Calculated properties

The (1 1 0) face of Cr1 Si3 Ti4 in I4/mcm (top layer 2 Ti, then Si) was studied in r2SCAN, where its work function equals 3.84 eV. Within HSE06, O vacancy in Ba2Y(CO3)2F3 in Pbcn (site 8d at 0.2 0.12 0.86) (remark: further charges may be stable) is found to have a (+/2+) CTL above the VBM of 2.56 eV, a (+/2+) CTL below the CBM of 4.81 eV, a (0/+) CTL above the VBM of 2.99 eV, a (0/+) CTL below the CBM of 4.38 eV, a (-/0) CTL above the VBM of 6.44 eV and a (-/0) CTL below the CBM of 0.92 eV. Within r2SCAN+U, the (0001) face of Bi1 Co1 O6 Se1 in P$\bar{3}$1c (top layer half a layer of Bi, then 3 O, from the bulk band edges) is found to have an E$_{vac}$ − E$_{CBM}$ of 2.99 eV. The (110) surface of Tm2ZnS4 in Pnma (ending in 2 S over ZnS2, from the bulk band edges) was studied in HSE06 (remark: 4f levels left out), where its E$_{vac}$ − E$_{CBM}$ equals 3.74 eV. The (0 4 1) face of Nb1 Ni1 Te5 in Cmcm (top layer half a layer of Te, then Te (out of NiTe$_2$), Nb, Te, half a layer of Te and Ni) was studied in r2SCAN+rVV10, where its work function equals 4.99 eV. The Ge vacancy in chalcopyrite cadmium germanium phosphide (at the chemical potential limit most favorable to the defect) was studied in r2SCAN with HSE06 band edges (remark: further charges may be stable), where its formation energy with the Fermi level at midgap equals 1.69 eV. The (0 0 1) face of ErO(OH) (erbium oxyhydroxide) in P2$_1$/m (top layer O, then H) was studied in r2SCAN, where its scalar surface stress ½ Tr f (positive if tensile) equals 1.2 N/m. Within r2SCAN with HSE06 band edges, interstitial Fe in cubic gallium(III) arsenide is found to have a zero-phonon line for hole capture in charge state 0 of 1.01 eV, a Franck–Condon shift for hole capture at charge 0 of 0.17 eV, an average phonon energy for hole capture in charge state 0 of 23 meV, a S (Huang–Rhys, lower bound) for h⁺ capture at q = 0 of 7.4, a classical activation energy for non-radiative capture of a hole by the defect with charge 0 of 1.02 eV and an emission peak energy for radiative hole capture in charge state 0 of 0.84 eV. Within r2SCAN with HSE06 band edges, antisite Zn on the Sn sublattice in kesterite-type copper zinc tin sulfide is found to have a (-/0) CTL above the VBM of 0.06 eV, a (-/0) CTL below the CBM of 1.25 eV, a (2-/-) CTL above the VBM of 0.43 eV and a (2-/-) CTL below the CBM of 0.88 eV. Within r2SCAN+rVV10, a random alloy of Mo0.75Hf0.25Se2 in R3m is found to have a heat of mixing of 62.5 meV atom⁻¹, a mixing enthalpy interaction parameter of 1.001 eV per shared site, a net spin moment m$_s$ of 0.00 Bohr magnetons per atom, a volumetric mass density of 7.08 g cm⁻³ and a relative volume of mixing ΔV$_{mix}$/V$_{Vegard}$ of -1.2 %. The (110) surface of clinopyroxene ZnSiO3 in C2/c (ending in O over Zn) was studied in r2SCAN, where its height of occupied surface states above the valence-band maximum (VBM) equals 0.72 eV and its scalar surface stress ½ Tr f (positive if tensile) equals 1.8 N/m. Interstitial Bi in Sr2Bi2O7 in Imma was studied in r2SCAN with HSE06 band edges (remark: further charges may be stable), where its N$_{unpaired}$ (q = +5) equals 0.00, its N$_{unpaired}$ (q = +4) equals 1, its N$_{unpaired}$ (q = +3) equals 0.00 and its N$_{unpaired}$ (q = +2) equals 1. O replacing S in Ge2 P2 S6 in Pc (on the 2a site, fractional coordinates 0.2, 0.07, 0.34) was studied in HSE06, where its (0/2+) CTL above the VBM equals 0.51 eV, its (0/2+) CTL below the CBM equals 2.38 eV, its (2-/0) CTL above the VBM equals 2.30 eV and its (2-/0) CTL below the CBM equals 0.59 eV. A dilute P solute in D03 Ta3W in Fm-3m was studied in r2SCAN (remark: it replaces Ta; with a chemical potential of -0.01 eV for the replaced atom), where its solution enthalpy referenced to the pure solute element equals -0.59 eV. Within r2SCAN, the (0 0 1) face of Au4 In1 in C2/m (top layer Au, then Au and Au) is found to have a work function of 4.90 eV. The (0 1 1) face of Ba1 Co1 O5 Sm2 in Immm (top layer half a layer of Ba, then O) was studied in r2SCAN+U (remark: 4f moments left out), where its on-site magnetic moment μ of the outermost Co atoms equals 2.45 Bohr magnetons. The (0001) surface of Ti3VTe8 in R-3m (ending in 4 Te over Ti3V) was studied in r2SCAN+rVV10, where its work of cleavage equals 21.0 meV/Å^2 and its scalar surface stress ½ Tr f (positive if tensile) equals 0.0 N/m. A pair made of Ga replacing Hf and Sc replacing Hf in HfZrO$_4$ (HZO) in Pc (alloy with ordered site occupancy) was studied in HSE06, where its E$_{bind}$ ((Ga$_{Hf}$–Sc$_{Hf}$)$^{2-}$ from Ga$_{Hf}^{-}$ + Sc$_{Hf}^{-}$, positive means attraction) equals -0.12 eV. The (0001) face of La$_2$O$_2$(CN$_2$) (lanthanum dioxymonocyanamide) in P$\bar{3}$m1 (top layer O, then La, from the bulk band edges) was studied in r2SCAN, where its E$_{vac}$ − E$_{CBM}$ equals 1.43 eV. Within r2SCAN, the (1 1 1) face of Heusler AgAuZn$_2$ (top layer half a layer of Ag, then Zn) is found to have a surface energy γ of 1.04 J/m2. Within HSE06, a pair made of P replacing Te and the Te vacancy in ZnTe (zinc telluride) in F$\bar{4}$3m (remark: the host may rearrange around P_Te–v_Te(-1); P_Te–v_Te can rearrange into a lower defect; v_Te can rearrange into a lower defect) is found to have an E$_{bind}$ ((P$_{Te}$–V$_{Te}$)$^{-}$ from P$_{Te}^{-}$ + V$_{Te}^{0}$, positive means attraction) of 0.22 eV. Within DD-RSH-CAM, interstitial Bi in BiI3 in P-31m (remark: further charges may be stable) is found to have a (+/3+) CTL above the VBM of 1.93 eV, a (+/3+) CTL below the CBM of 1.35 eV, a (-/+) CTL above the VBM of 1.95 eV and a (-/+) CTL below the CBM of 1.32 eV. An O interstitial in Ge1 O4 Ti1 in P2$_1$/c (at the chemical potential limit most favorable to the defect) was studied in r2SCAN with HSE06 band edges (remark: further charges may be stable), where its defect formation energy at the valence band maximum (q = 0) equals 3.56 eV, its defect formation energy at the valence band maximum (q = -1) equals 5.96 eV and its defect formation energy at the valence band maximum (q = -2) equals 7.57 eV. Within HSE06, a chemically disordered alloy of Hf$_x$Zr$_{1-x}$S$_2$ (x = 0.629) in P$\bar{3}$m1 is found to have a calculated band gap E$_g$ of 1.76 eV. The (10$\bar{1}$0) face of BaCu$_2$SnS$_4$ (copper barium tin sulfide) in P3$_1$21 (top layer S, then CuS and, on the other side, top layer S, then Sn, S and Cu) was studied in r2SCAN, where its mean surface excess energy per unit area equals 0.56 J/m2, its unoccupied surface-state position below the conduction band edge equals 0.63 eV and its directionally averaged mean tensile surface stress f equals 0.1 N/m. Within HSE06, a chemically disordered alloy of Sr$_{0.333}$Ca$_{2.667}$SiO in Pnma (remark: The cell didn't keep the structure that is given, since the atoms of one kind of site moved 0.18 Å together, so its values are those of a distorted form) is found to have a calculated energy gap including spin-orbit interaction of 0.56 eV. Within r2SCAN+rVV10 with HSE06 band edges, antisite Mo on the Te sublattice in CdMoTeO$_6$ (cadmium telluromolybdate) in P$\bar{4}$2$_1$m (remark: further charges may be stable) is found to have a zero-phonon line for hole capture in charge state +1 of 2.38 eV, a Franck–Condon shift for hole capture at charge +1 of 0.82 eV, an average phonon energy for hole capture in charge state +1 of 82 meV, a S (Huang–Rhys, lower bound) for h⁺ capture at q = +1 of 10.0, a classical activation energy for non-radiative capture of a hole by the defect with charge +1 of 0.74 eV and an emission peak energy for radiative hole capture in charge state +1 of 1.56 eV. The (10$\bar{1}$0) face of Ga3 Nb2 Pt1 in P6$_3$/mmc (top layer Nb$_2$Ga, then 2 Ga) was studied in r2SCAN, where its scalar surface stress ½ Tr f (positive if tensile) equals 1.2 N/m. Within r2SCAN, the (100) surface of ThCr2B6 in Immm (ending in ThCr2B6 over ThCr2B6) is found to have an outward relaxation of surface Th atoms relative to the slab center of 0.18 angstrom and an outward relaxation of surface Cr atoms relative to the slab center of -0.17 angstrom. Cl on Se's site in AgScP2Se6 in P-31c (in the growth that favours it most) was studied in r2SCAN+rVV10 with HSE06 band edges, where its formation energy with the Fermi level at midgap equals 1.23 eV. The (10-1) surface of Ba2CaUO6 in P21/c (ending in O over O) was studied in r2SCAN, where its surface energy γ equals 1.08 J/m2. The (10-1) surface of YP3O9 in P21/m (ending in 2 O over 2 O (out of P2O2), O, 2 P (out of P2O2), PO, 2 O and 2 O, from the bulk band edges) was studied in HSE06, where its VBM depth below vacuum equals 11.09 eV.